When intermetallic Mg₂Ni₃Pt [#63] is calculated with DFT (r2SCAN), the formation energy per atom is -0.3 eV/atom.